Simulation summary

norsethite MgBaC₂O₆ (R3̄m), (112̄0) surface, 10.1 Å thin film
functional: DFT (PBEsol)
CBM depth below vacuum: 2.81 eV

AlScY₂O₆ (R3̄), (112̄0) surface, 8.2 Å thin film
functional: DFT (LDA)
CBM depth below vacuum: 2.84 eV

rock-salt CsI, (110) surface, 8.3 Å thin film
functional: HSE06@PBE
CBM depth below vacuum: 1.55 eV
lab value: CsI (Pm-3m): electron affinity 0.1 eV

SnNaN (P6₃mc), (112̄0) surface, 8.3 Å thin film
functional: hybrid DFT (HSE06)
CBM depth below vacuum: 2.66 eV

AlIn₂N₃, film with its surfaces parallel to the (100) planes, thickness: approx. 10 Å, indexing: ordered cell, substitution: Ga for outermost In
functional: DFT (PBEsol)
CBM depth below vacuum: 4.58 eV

hexagonal CdH₂O₂, two-dimensional (2D) nanosheet, 2 layers thick
functional: DFT (LDA)
CBM depth below vacuum: 2.59 eV

ordered Ge₀.₂₅Si₀.₇₅ (C2/m), (001) surface, H-passivated thin film, t = 20.0 Å
functional: vdW-DF-cx
CBM depth below vacuum: 3.92 eV

ordered Sc₀.₅In₀.₅N (P4/mmm), (110) surface, 4.6 Å thin film
functional: DFT (PBE)
CBM depth below vacuum: 3.77 eV

SnTiO₄ (Cmmm), (100) surface, 10.0 Å thin film
functional: rev-vdW-DF2
CBM depth below vacuum: 6.78 eV

AlIn₂Sb₂As (Imm2), (100) surface, 8.8 Å thin film
functional: hybrid DFT (HSE06)
CBM depth below vacuum: 3.69 eV

rutile TiO₂, (100) surface, 4.6 Å thin film
functional: HSEsol
CBM depth below vacuum: 4.26 eV
lab value: TiO2 (rutile, P42/mnm): electron affinity 4 eV (single crystal, vacuum-reduced n-type, derived using Au work function 4.9 eV, Au Schottky barrier height)

3C-SiC, (110) surface, H-passivated thin film, t = 15.4 Å
functional: PBEsol+D3
CBM depth below vacuum: 3.38 eV

Cd2SSe (P3m1), (11-20) surface, 6.3 Å film
functional: DFT (PBEsol)
CBM depth below vacuum: 4.06 eV

AlGa₂P₃, film with its surfaces parallel to the (010) planes, approx. thickness: 12 Å, orientation: {110} (parent cubic basis), substitution: Sb for outermost P
functional: DFT (PBE)
CBM depth below vacuum: 4.06 eV

ordered Mg₀.₅Zn₀.₅O (R3m), (112̄0) surface, 9.8 Å thin film
functional: HSEsol
CBM depth below vacuum: 3.41 eV

CdCl2 (R-3m), sheet, 3 layers
functional: rev-vdW-DF2
CBM depth below vacuum: 4.59 eV